Calculated properties

Within r²SCAN molecular dynamics, a recoiling O atom in indium gallium zinc oxide (InGaZnO4) (layered, Ga/Zn ordering, b < a < c, PKA with 2 Ga and 2 Zn nearest neighbours, 182 atoms, 0 K, fired about 3° off the backward direction of one bond, 62° from the closest bond, 102° from [001], track passing 1.0 Å from the O atom 4.2 Å ahead) (remark: may be off, as a trajectory didn't conserve energy well) is found to have a maximum PKA displacement at a recoil energy of 15.7 eV of 4.20 angstrom.